Computed values

rev-vdW-DF2 run on cleavage of chlorine from surface-bound WCl3, with WCl2 and Cl both staying adsorbed, on tetragonal WSi2(112) terminated by silicon (remark: this method puts whole depositions too far uphill) finished: reaction energy (each species adsorbed separately) = -0.40 eV
r²SCAN+rVV10 run on one Pt atom on free-standing pristine monolayer InSe, where it lands, in a periodic sheet of 64 atoms finished: highest filled level relative to the vacuum (on the atom's side) = -5.91 eV, lowest empty level relative to the vacuum (on the atom's side) = -4.20 eV
ωB97M-V/SMD//B3LYP-D4 with 12 explicit outer waters run on [Fe(NH3)6]²⁺(aq), oct., mult. = 5 finished: total intrinsic atomic orbital charge on the outer waters = 0.14 e
RPBE//rev-vdW-DF2 run on an adlayer of CN on Al/Sc-terminated Al3Sc(111), 1.16 nm² cell (remark: not checked against measurements; the surface itself rearranges) finished: mean formation energy per adsorbate (0.9 per nm², against CH4(g), NH3(g) and H2(g)) = 2.73 eV, mean formation energy per adsorbate (5.2 per nm², against CH4(g), NH3(g) and H2(g)) = 2.88 eV
RPBE ΔSCF on r²SCAN+rVV10 geometries run on bare C54-phase TiSi2(001), F atom (bonded to Mo, and to 2 Ti of the surface) of intact adsorbed MoF6, coverage 0.64 × 10¹⁴ cm⁻² (remark: not checked against measurements; the thin slab distorts; the surface is metastable, as it has a lower form; partly dissociated, with a bond stretched by over 18%; at best metastable, as a reacted form is lower; a bond of the surface opens) finished: core-level F 1s binding-energy shift (relative to F bonded to Mo in gaseous MoF6, after adding the adsorbate-free surface's work function) = -4.05 eV
ωB97M-V/SMD//B3LYP-D4 run on intermediate in the aqueous oxidation of the Si-Si bond of SiF2-Si on an edge of a ten-atom cage cut from silicon and capped with H, as on a (100) face (a cluster model of silicon) by H2O2, 3 further explicit waters, etchant at 1 mol/L, multistep oxidation; at this point: adduct finished: Si-Si Wiberg bond order (bond to the leaving group) = 0.87, intrinsic atomic orbital charge on the central Si = 1.22 e, intrinsic atomic orbital charge on the leaving Si = -0.04 e, Si-O Wiberg bond order (new bond) = 0.48
transition-state theory on rev-vdW-DF2//r²SCAN+rVV10 run on a-Al2O3 (7.2 OH/nm²), reaction MoCl5 → MoCl4* + Cl* at a full inhibitor layer of pivalic acid (bound by tBuCOOH + OH* → C5H9O2* + H2O; 3.6 per nm²), less one molecule per cell,, 1.11 nm² supercell, gas pressure 10 Pa (remark: not checked against measurements; a surface atom is drawn up, over an unknown barrier; from a constrained structure, not a true saddle; in the adsorbed product the ligand only bridges to the surface; one patch of a glass that a learned potential made; other bonds change too; the constraint may raise the top; the slab has a lower form; with estimated vibrations) finished: log10 of the net rate per site in s⁻¹, ignoring competing reactions (250 °C) = -4.2, log10 of the net rate per site in s⁻¹, ignoring competing reactions (400 °C) = -3.8, log10 of the net rate per site in s⁻¹, ignoring competing reactions (550 °C) = -3.8
r²SCAN+rVV10 run on H/Si(100)-(2×1) with H-Si-Si-H dimers, etch step (*Si)2(*SiH)SiCl + HF(g) → (*Si)2SiClF + *SiH2 (HF breaking the Si-Si dimer bond), A_cell = 1.18 nm² (remark: this method missed its lab check on barriers) finished: activation barrier (from the adsorbed state) = 1.67 eV, transition-state energy (relative to the separated reactants) = 1.31 eV, reverse barrier = 2.62 eV